{"compound": "the gas-phase insertion RuOF4 + SiCl2 → RuO(SiCl2F)F3", "method": "r2SCAN-D4//ωB97X-D3(BJ)", "remark": "the same calculation in ωB97M-V missed its lab check on transition metals' reaction enthalpies; a species has a lower, rearranged form", "enthalpy of reaction at 298 K [kJ mol⁻¹]": -356.0}
{"compound": "gas-phase protolysis Cu(P(CH3)3)Cp + N2H4 → Cu(P(CH3)3)(NH2NH) + CpH", "method": "PBE0-D3(BJ)//ωB97X-D3(BJ)", "remark": "the same calculation in ωB97M-V missed its lab check on transition metals' reaction enthalpies", "enthalpy of reaction at 298 K [kJ mol⁻¹]": 114.2}
{"compound": "homogeneous gas-phase protolytic reaction between WBr2F3 and HF producing WBrF4 and HBr", "method": "PBE0-D3(BJ)//ωB97X-D3(BJ)", "remark": "the same calculation in ωB97M-V missed its lab check on transition metals' reaction enthalpies; strong spin-orbit coupling is left out", "enthalpy of reaction at 298 K [kJ mol⁻¹]": 0.2}
{"compound": "the gas-phase abstraction TaCl5 + GeH3 → TaCl4 + GeH3Cl", "method": "PW6B95-D3(BJ)//ωB97X-D3(BJ)", "remark": "the same calculation in ωB97M-V missed its lab check on transition metals' reaction enthalpies; strong spin-orbit coupling is left out", "enthalpy of reaction at 298 K [kJ mol⁻¹]": -54.9}
{"compound": "the gas-phase ligand exchange ScH2Br + AlH3 → ScH3 + AlH2Br", "method": "ωB97M-V//ωB97X-D3(BJ)", "remark": "not checked against measurements", "enthalpy of reaction at 298 K [kJ mol⁻¹]": 66.4, "Gibbs free energy of reaction at 100 °C and 1 bar [kJ mol⁻¹]": 66.8, "Gibbs free energy of reaction at 200 °C and 1 bar [kJ mol⁻¹]": 66.9, "Gibbs free energy of reaction at 300 °C and 1 bar [kJ mol⁻¹]": 66.9, "Gibbs free energy of reaction at 400 °C and 1 bar [kJ mol⁻¹]": 66.9}
{"compound": "gas-phase silylation Ni(Me-amd)2 + Si2H6 → Ni(Me-amd)(SiH3) + SiH3N(C(CH3)(NCH3))(CH3)", "system": "Me-amd: N,N'-dimethylacetamidinate", "method": "PBE0-D3(BJ)//ωB97X-D3(BJ)", "remark": "not checked against measurements", "enthalpy of reaction at 298 K [kJ mol⁻¹]": 60.9}
{"compound": "isolated-molecule (gas-phase) reaction Al(CH3CH(CH3)O)(CH3)F + HF → Al(CH3CH(CH3)O)F2 + CH4", "method": "r2SCAN-D4//ωB97X-D3(BJ)", "enthalpy of reaction at 298 K [kJ mol⁻¹]": -172.6}
{"compound": "metathesis reaction VOCl3 + SiH2I2 → VOCl2I + SiH2ClI in the gas phase", "method": "PW6B95-D3(BJ)//ωB97X-D3(BJ)", "remark": "not checked against measurements", "enthalpy of reaction at 298 K [kJ mol⁻¹]": -13.8}
{"compound": "the gas-phase silylation NbI5 + SiHCl3 → Nb(SiCl3)I4 + HI", "method": "r2SCAN-D4//ωB97X-D3(BJ)", "remark": "not checked against measurements", "enthalpy of reaction at 298 K [kJ mol⁻¹]": 93.8}
{"compound": "homogeneous gas-phase protolytic reaction between Pt(CH3)2(CO)2 and HI producing Pt(CH3)I(CO)2 and CH4", "method": "CCSD(T)//ωB97X-D3(BJ)", "remark": "the same calculation in ωB97M-V missed its lab check on transition metals' reaction enthalpies", "enthalpy of reaction at 298 K [kJ mol⁻¹]": -133.3}
{"compound": "the gas-phase protolysis Ga(CH3O)2F + CH3OH → Ga(CH3O)3 + HF", "method": "CCSD(T)//ωB97X-D3(BJ)", "enthalpy of reaction at 298 K [kJ mol⁻¹]": 22.2}
{"compound": "metathesis reaction TiHI3 + AlH3 → TiH2I2 + AlH2I in the gas phase", "method": "r2SCAN-D4//ωB97X-D3(BJ)", "remark": "not checked against measurements", "enthalpy of reaction at 298 K [kJ mol⁻¹]": 46.8}
{"compound": "gas-phase reaction NiCl2 + CH3CH(CH3)OH → Ni(CH3CH(CH3)O)Cl + HCl", "method": "CCSD(T)//ωB97X-D3(BJ)", "remark": "the same calculation in ωB97M-V missed its lab check on transition metals' reaction enthalpies; a large T1 diagnostic", "enthalpy of reaction at 298 K [kJ mol⁻¹]": 46.9}
{"compound": "metathesis reaction W(CH3)6 + AlCl3 → W(CH3)5Cl + Al(CH3)Cl2 in the gas phase", "method": "PW6B95-D3(BJ)//ωB97X-D3(BJ)", "remark": "not checked against measurements", "enthalpy of reaction at 298 K [kJ mol⁻¹]": -20.2}
{"compound": "metathesis reaction PtH3F3 + BH3 → PtH4F2 + BH2F in the gas phase", "method": "CCSD(T)//ωB97X-D3(BJ)", "remark": "not checked against measurements; a species has a lower, rearranged form; strong spin-orbit coupling is left out; a species is a high-lying triplet, not what would really form", "enthalpy of reaction at 298 K [kJ mol⁻¹]": -262.3}
{"compound": "the gas-phase ligand exchange MoH3Cl2 + AlH3 → MoH4Cl + AlH2Cl", "method": "CCSD(T)//ωB97X-D3(BJ)", "remark": "not checked against measurements", "enthalpy of reaction at 298 K [kJ mol⁻¹]": -5.9}
{"compound": "metathesis reaction RuHCl3 + SiH4 → RuH2Cl2 + SiH3Cl in the gas phase", "method": "ωB97M-V//ωB97X-D3(BJ)", "remark": "not checked against measurements; a ground state's spin is unsure", "enthalpy of reaction at 298 K [kJ mol⁻¹]": -87.0, "Gibbs free energy of reaction at 100 °C and 1 bar [kJ mol⁻¹]": -97.4, "Gibbs free energy of reaction at 200 °C and 1 bar [kJ mol⁻¹]": -100.5, "Gibbs free energy of reaction at 300 °C and 1 bar [kJ mol⁻¹]": -103.7, "Gibbs free energy of reaction at 400 °C and 1 bar [kJ mol⁻¹]": -106.9}
{"compound": "metathesis reaction PtH(CH3)(CO)2 + SiH4 → PtH2(CO)2 + SiH3CH3 in the gas phase", "method": "PBE0-D3(BJ)//ωB97X-D3(BJ)", "remark": "not checked against measurements", "enthalpy of reaction at 298 K [kJ mol⁻¹]": -49.5}
{"compound": "homogeneous gas-phase protolytic reaction between WCl3I3 and HI producing WCl2I4 and HCl", "method": "PW6B95-D3(BJ)//ωB97X-D3(BJ)", "remark": "the same calculation in ωB97M-V missed its lab check on transition metals' reaction enthalpies", "enthalpy of reaction at 298 K [kJ mol⁻¹]": -2.6}
{"compound": "oxidative addition RhH(PF3)3(g) + SiH2Cl2(g) → RhH(SiH2Cl)Cl(PF3)3(g)", "method": "r2SCAN-D4//ωB97X-D3(BJ)", "remark": "the same calculation in ωB97M-V missed its lab check on transition metals' reaction enthalpies; the path may end in a higher isomer of the product", "enthalpy of reaction at 298 K [kJ mol⁻¹]": -32.5}
{"compound": "homogeneous gas-phase protolytic reaction between SiCl4 and (CH3)2NNH2 producing SiCl3NHN(CH3)2 and HCl", "method": "PW6B95-D3(BJ)//ωB97X-D3(BJ)", "enthalpy of reaction at 298 K [kJ mol⁻¹]": 9.4}
{"compound": "gas-phase ligand metathesis Mo(N(CH3)2)4 + Al(CH3)3 → Mo(N(CH3)2)3(CH3) + Al(N(CH3)2)(CH3)2", "method": "PBE0-D3(BJ)//ωB97X-D3(BJ)", "remark": "not checked against measurements; a ground state's spin is unsure", "enthalpy of reaction at 298 K [kJ mol⁻¹]": 6.8}
{"compound": "gas-phase silylation Ni(Me-amd)2 + SiH4 → Ni(Me-amd)(SiH3) + HMe-amd", "system": "HMe-amd: N,N'-dimethylacetamidine, Me-amd: N,N'-dimethylacetamidinate", "method": "PW6B95-D3(BJ)//ωB97X-D3(BJ)", "remark": "not checked against measurements", "enthalpy of reaction at 298 K [kJ mol⁻¹]": 113.5}
{"compound": "homogeneous gas-phase protolytic reaction between PtCl2(CO)2 and CH3SH producing Pt(CH3S)Cl(CO)2 and HCl", "method": "PW6B95-D3(BJ)//ωB97X-D3(BJ)", "remark": "the same calculation in ωB97M-V missed its lab check on transition metals' reaction enthalpies", "enthalpy of reaction at 298 K [kJ mol⁻¹]": -4.3}
{"compound": "gas-phase reaction Ru(tmm)(CO)2 + C6H5OH → RuH(OC6H5)(tmm)(CO)2", "system": "second reactant: a molecular model of a phenolic hydroxyl; surface modeled: an oxidised carbon mask, or a resist; tmm: trimethylenemethane", "method": "ωB97M-V//ωB97X-D3(BJ)", "remark": "not checked against measurements; a species has a lower, rearranged form; a species is a high-lying triplet, not what would really form", "enthalpy of reaction at 298 K [kJ mol⁻¹]": 140.8, "Gibbs free energy of reaction at 100 °C and 1 bar [kJ mol⁻¹]": 198.2, "Gibbs free energy of reaction at 200 °C and 1 bar [kJ mol⁻¹]": 214.5, "Gibbs free energy of reaction at 300 °C and 1 bar [kJ mol⁻¹]": 230.6, "Gibbs free energy of reaction at 400 °C and 1 bar [kJ mol⁻¹]": 246.6}
{"compound": "the gas-phase protolysis CoCl2 + (CH3)2NNH2 → Co(CH3N(CH3)NH)Cl + HCl", "method": "PBE0-D3(BJ)//ωB97X-D3(BJ)", "remark": "the same calculation in ωB97M-V missed its lab check on transition metals' reaction enthalpies", "enthalpy of reaction at 298 K [kJ mol⁻¹]": 60.8}
{"compound": "metathesis reaction InF3 + GeH4 → InHF2 + GeH3F in the gas phase", "method": "CCSD(T)//ωB97X-D3(BJ)", "remark": "not checked against measurements", "enthalpy of reaction at 298 K [kJ mol⁻¹]": -32.2}
{"compound": "Ta(CH2)(CH3)2Cl2 + CH4 abstraction channel of the gas-phase Ta(CH3)3Cl2 + CH3 reaction", "method": "PBE0-D3(BJ)//ωB97X-D3(BJ)", "remark": "the same calculation in ωB97M-V missed its lab check on transition metals' reaction enthalpies", "enthalpy of reaction at 298 K [kJ mol⁻¹]": -33.8}
{"compound": "the gas-phase ligand exchange TiHCl3 + AlH3 → TiH2Cl2 + AlH2Cl", "method": "PBE0-D3(BJ)//ωB97X-D3(BJ)", "remark": "not checked against measurements", "enthalpy of reaction at 298 K [kJ mol⁻¹]": 35.6}
{"compound": "gas-phase reaction of Ni(acac)2 with HCOOH giving Ni(HCOO)(acac) and acetylacetone (enol form)", "system": "Hacac: acetylacetone (enol), acac: acetylacetonate", "method": "ωB97M-V//ωB97X-D3(BJ)", "remark": "this method missed its lab check on transition metals' reaction enthalpies; a ground state's spin is unsure", "enthalpy of reaction at 298 K [kJ mol⁻¹]": 30.6, "Gibbs free energy of reaction at 100 °C and 1 bar [kJ mol⁻¹]": 23.6, "Gibbs free energy of reaction at 200 °C and 1 bar [kJ mol⁻¹]": 21.5, "Gibbs free energy of reaction at 300 °C and 1 bar [kJ mol⁻¹]": 19.5, "Gibbs free energy of reaction at 400 °C and 1 bar [kJ mol⁻¹]": 17.4}
{"compound": "gas-phase insertion reaction of SiF2 with SiCl(CH3)3 giving CH3SiCl(CH3)SiF2CH3", "method": "PW6B95-D3(BJ)//ωB97X-D3(BJ)", "enthalpy of reaction at 298 K [kJ mol⁻¹]": -126.9}
{"compound": "the gas-phase ligand exchange Zr(CH3)Cl3 + Al(CH3)3 → Zr(CH3)2Cl2 + Al(CH3)2Cl", "method": "PW6B95-D3(BJ)//ωB97X-D3(BJ)", "remark": "not checked against measurements", "enthalpy of reaction at 298 K [kJ mol⁻¹]": 26.7}